Simulation summary

compound, system, functional, remark, log10 k_fwd (s⁻¹) at 200 °C, log10 k_fwd (s⁻¹) at 300 °C, log10 k_fwd (s⁻¹) at 400 °C
reaction Ir(MeCp)(chd)* → Ir(chd)* + (MeCp)* on Ir(100), "chd: 1,3-cyclohexadiene", harmonic transition-state theory on optB88-vdW//rev-vdW-DF2, "the same calculation in rev-vdW-DF2 missed its lab check on barriers; an adsorbate's ring lies on the surface, and has nearly left its metal", 7.3, 8.4, 9.2